| Formula | Case | Method | Remark | Result |
|---|---|---|---|---|
| SiO2 on the polar faces of 4H-SiC | Si atom (bonded to 2 O at 1.65 to 1.66 Å and 1 C at 1.89 Å; 1.5 Å from the defect's centre; 1.1 Å into the amorphous SiO2 from the interface at the C face (000-1) of 4H-SiC) at an O vacancy (charge 0; 1.7 Å into the amorphous SiO2 from the interface at the C face (000-1) of 4H-SiC) in a stack | PBEsol ΔSCF on HSE06 geometries | atoms' shifts narrowly missed their lab check; one small model of the interface; the frozen core made Si's shifts 12% too large in test molecules | core-level Si 2p binding-energy shift (relative to the same atom without the defect) -0.85 eV; initial-state part of the Si 2p shift (relative to the same atom without the defect) -0.13 eV; final-state (screening) part of the Si 2p shift (relative to the same atom without the defect) -0.72 eV |
| (001)Si/SiO2 structure (model no. 3) | Si atom (bonded to 2 O at 1.64 Å and 2 Si at 2.33 to 2.35 Å; 0.6 Å from the defect's centre; 0.9 Å into the Si from the interface) at a regular Si-Si bond with added F (charge +1; 0.6 Å into the Si from the interface) in a stack | HSE06 ΔSCF | atoms' shifts narrowly missed their lab check; one small model of the interface; the passivant doesn't stay bonded at the defect; the named bond stays whole, and another breaks; the frozen core made Si's shifts 12% too large in test molecules | core-level Si 2p binding-energy shift (relative to the same atom without the defect) 0.55 eV |
| Si | defect pair of a substitutional Pt atom and interstitial F, charge -1, atom: Si with 3 Si at 2.25 to 2.31 Å and 1 Pt at 2.41 Å, bonded to the defect's own Si | PBEsol ΔSCF on r2SCAN geometries | such values missed their lab check; one k-point can split like atoms by about 0.3 eV; the frozen core may make Si's shifts 10 to 20% too large | core-level Si 2p binding-energy shift (relative to the perfect crystal) -0.94 eV |